First-principles data

Crystal  Symmetry  Method  Remark  Net magnetic moment [μB per atom]
Y2Co3P4  P-4m2, no. 115  r²SCAN  the magnetic order is undecided  0.08
Li2B2O4(OH)4  P21/c, no. 14  r2SCAN+rVV10  -  0.00
TbRhO3  Pnma, no. 62  r2SCAN+U  4f moments left out  0.00
RbLiS  P4/nmm, no. 129  r²SCAN  -  0.00
ordered Mg0.5Cd0.5Te0.25Se0.75  C2, no. 5  r2SCAN+rVV10  -  0.00
GaTi4N3  P63/mmc, no. 194  r²SCAN  -  0.00
SiAs4Te8  F-43m, no. 216  r2SCAN+rVV10  -  0.00
Zr3Ni4Sb4  I-42m  r²SCAN  -  0.00
CaPtO3  Cmcm, no. 63  r²SCAN  -  0.00
anticotunnite Cs2Se  -  r²SCAN  -  0.00
brownmillerite (Ca2FeAlO5)  -  r²SCAN  -  0.00
FeCo2Sn3  Pmma  r²SCAN  -  0.00
BaPd2Sn  Pmmn, no. 59  r2SCAN+rVV10  -  0.00
YVFe11  Imm2, no. 44  r²SCAN  -  1.92
B82-Zr2Al  P63/mmc  r²SCAN  -  0.00
chalcopyrite ZnSiP2  I-42d  r2SCAN+rVV10  -  0.00